Compound & Symmetry & Case & Functional & Cell parameter a [angstrom] & Average distance from the dopant site to its 12 nearest neighbors [angstrom] & Volumetric strain based on volume per atom [%] \\
\hline
L12 SnPt$_{3}$ & Pm$\bar{3}$m, #221 & Sc$_{Sn}$, 1 in 8 & r2SCAN & 4.024 & 2.821 & -0.410 \\